Simulation summary

r2SCAN+rVV10 gives a film of Cu(110) on BeSe(110) a closest atomic contact across the interface of 2.37 angstrom and a dipole-induced potential shift at the interface of -0.141 eV. r2SCAN+rVV10 predicts that a film of Cu(111) on Ca3PN(110) has a closest atomic contact across the interface of 2.69 angstrom and a dipole-induced potential shift at the interface of 2.65 eV. r2SCAN+rVV10 gives Fm-3m Ag(111) on P63/mmc InGaO3(0001) a closest atomic contact across the interface of 2.35 angstrom and a dipole-induced potential shift at the interface of 0.354 eV. r2SCAN+rVV10 predicts that R-3m Ti5Al2C3(0001) on I41/amd TiO2(112) has a closest atomic contact across the interface of 2.04 angstrom and a dipole-induced potential shift at the interface of -0.758 eV.